1. Cr3Zn [Cmmm], on the lattice of Cr3Cu: rev-vdW-DF2 DOS near E_F (about ±0.2 eV) 0.662 states/eV per atom, avg. Fermi velocity v_F 3.737 10⁵ m/s
2. hexagonal OZr [P-62m], at 20 GPa: TPSS DOS near E_F (about ±0.2 eV) 0.030 states/eV per atom